DFT results

| Formula | Symmetry | Case | Functional | E(ε) − E(0) [meV per atom] | Uniaxial stress (tension positive) [GPa] |
|---|---|---|---|---|---|
| In$_{7}$N$_{2}$P$_{4}$As | #160 | -2.25% [11$\bar{2}$0] uniaxial strain, lateral dimensions fixed | r2SCAN+D4 | 4.586 | -2.953 |
| cubic BaZrO$_{3}$ | - | ε_[001] = -2%, uniaxial | GGA-PBEsol | 5.942 | -6.468 |